Computed values

ordered Hg$_{0.4}$Zn$_{0.6}$S$_{0.4}$Te$_{0.6}$ in Cm, Al substituting for Zn (site 1 of 3), on 1 of 9 sublattice sites / DFT-LDA (remark: doubtful: it includes the strain energy of another functional's geometry) / energy of substitution: 0.4 eV
2H-MoS2 in P63/mmc, Fe substituting for Mo, under +0.75% of biaxial strain in the (0001) plane, 1 in 8 / PET-OMat-S+D3(BJ) (machine-learned potential) / energy of substitution: 2.5 eV
ordered Hf$_{0.5}$Zr$_{0.5}$W$_{0.5}$Mo$_{1.5}$ in R3m, Ta substituting for Mo, on 1 of 12 sublattice sites / RPBE (remark: doubtful: it includes the strain energy of another functional's geometry) / energy of substitution: 0.0 eV
ordered Mg$_{0.25}$Zn$_{0.75}$O in P3m1, Ga substituting for Zn (site 5 of 6), on 1 of 18 sublattice sites / PET-OMat-S (machine-learned potential) / energy of substitution: -0.2 eV